chalcopyrite ZnGeP2 (I-42d), point defect C_{P}, in the growth that favours it most
functional: r²SCAN with HSE06 band edges
formation energy (charge 0, Fermi level at VBM): 2.69 eV
formation energy (charge -1, Fermi level at VBM): 2.72 eV

Ba2SeS (R-3m), point defect Va_{S}, in the growth that favours it most
functional: r²SCAN+rVV10 with HSE06 band edges
remark: further charges may be stable
formation energy (charge +2, Fermi level at VBM): -3.83 eV
formation energy (charge +1, Fermi level at VBM): -2.29 eV
formation energy (charge 0, Fermi level at VBM): 0.52 eV